Simulation summary

* oxygen vacancy (V_O) close to the interface of gallium-terminated GaAs(001) with Al₂O₃, 0.1 Å into the amorphous Al2O3 from interface 1, the upper cation-terminated (001) face of GaAs against Al2O3: DFT-HSE06 (remark: one site in one model; shallow levels aren't counted; includes a wider rearrangement of the stack; a lower structure may be missing) lowest-energy charge state over the entire GaAs bandgap 2 e